According to HSEsol, C3GePb2SiSn in P1 has a CBM effective mass of 0.14 m₀.
At the LDA level, Fe2Ti3Zn in P4/mmm (at 5 GPa) shows a DOS near E_F (about ±0.2 eV) of 0.492 states/eV per atom.
According to r2SCAN, MgCd3Se3Te in P3m1 (on the lattice of MgZn3Se3Te) has a theoretical energy gap of 0.98 eV.
At the LDA level, BaVNiAs2 in I-4m2 shows a net magnetic moment μ of 0.20 μB per atom.
At the optB88-vdW level, CaSi2Zn2 in I4/mmm shows a DOS near E_F (about ±0.4 eV) of 0.223 states/eV per atom.
At the r2SCAN level, C3V4 in Cmmm shows an intrinsic resistivity at 300 K of 29.9 μΩ-cm.
At the PBEsol+SOC level, FeNiRh in I4mm shows a net magnetic moment μ of 1.08 μB per atom.
According to optB88-vdW, S2SeTeZr2 in P3m1 has a cell volume per atom of 25.5 Å³/atom.
At the r2SCAN level, Ir6MoV in Fm-3m shows a theoretical energy gap of 0.00 eV.
According to r2SCAN+rVV10, Sr2CaAu in P4mm (remark: doubtful) has a ⟨v_F⟩ of 3.790 10⁵ m/s.
According to PBEsol, Nb3Cu2 in I4/mmm has a cell volume per atom of 15.3 Å³/atom.
At the vdW-DF-C09 level, Cs2I4Mg in I4/mmm shows an E_f of -1.83 eV/atom.
According to MACE-MPA-0 (machine-learned potential), BaRh2GeAs in I4mm (+3% biaxial strain in the (001) plane) has a cell volume per atom of 22.5 Å³/atom.
According to PBEsol, BaScZn in P4/mmm (remark: without LO-TO splitting) has a highest phonon wavenumber at q = 0 (without LO–TO splitting) of 192 1/cm.
According to GAM, Ge2O8TiZr in C222 has an E_f of -2.07 eV/atom.
According to PBEsol, Ga5P4Sb in Imm2 (-0.5% isotropic strain within the (100) plane) has a wavenumber of the lowest-lying optical phonon at the Brillouin zone centre (negative if imaginary) of 53.86 1/cm.
At the r2SCAN level, Hf2Pd2V in I4/mmm shows a theoretical energy gap of 0.00 eV.
At the PBEsol level, Ca2NPSr in P4/mmm shows a cell volume per atom of 21.9 Å³/atom.
At the PET-OMat-S (machine-learned potential) level, Zr4GeSi in I422 (remark: without LO-TO splitting) shows a highest phonon wavenumber at q = 0 (without LO–TO splitting) of 314 1/cm.
According to PET-MAD-S 1.6 (machine-learned potential), AgPoRb in P4/nmm has an E_f of -0.62 eV/atom.
At the r2SCAN+D3(BJ) level, PoTe3Cl4 in Cm shows a mean nearest-neighbour (NN) separation for polonium of 2.480 Å and a mean nearest-neighbour (NN) separation for tellurium of 2.729 Å.
According to PET-OMat-S (machine-learned potential), Ni2Pd2V in C2/m has an E_f of -0.16 eV/atom.
According to PBEsol, ScTi5W2Zn4 in I4/mmm has an E_f of -0.19 eV/atom.
At the r2SCAN level, RuTa2W in Fm-3m shows a DOS near E_F (about ±0.2 eV) of 0.289 states/eV per atom and a ⟨v_F⟩ of 4.696 10⁵ m/s.
At the r2SCANh level, Ca5VO6 in C2/m (remark: not the ground state) shows a cell volume per atom of 13.0 Å³/atom.
According to PBEsol, Ti2TaMo3 in Cmmm (+1% uniaxial strain along [100]) (remark: without LO-TO splitting) has a highest phonon wavenumber at q = 0 (without LO–TO splitting) of 259 1/cm.
At the Stillinger-Weber (force field) level, Cd2S2SeTeZn2 in Cm shows an arithmetic mean of the Voigt and Reuss shear moduli of 33.88 GPa, a Young's modulus (Voigt–Reuss–Hill average) of 87.07 GPa, a highest Γ-point phonon frequency of the simulation cell of 414.8 1/cm, a mixing enthalpy with respect to Cm Zn4SeS2Te and Cm Cd4SeS2Te of -4.508 meV per atom, a ν_VRH of 0.285 and a polycrystalline longitudinal sound velocity of 4.668 km/s.
According to PBEsol, BiNSr2Zn in P2_1/m has an E_f of -0.71 eV/atom.
At the HSE06 level, Bi2La2Lu2PSb in P2/m shows an E_f of -1.26 eV/atom.
According to GW (G0W0 from HSE06), Al5As2Sb3 in R3m has a theoretical direct band gap of 1.679 eV.
At the TM level, CdPb2Sb4Zn in I-4 (remark: doubtful: it includes the strain energy of another functional's geometry) shows an E_f of 0.19 eV/atom.
At the HISS level, Sb2CrO2Se3 in I4/mmm shows a cell volume per atom of 17.5 Å³/atom.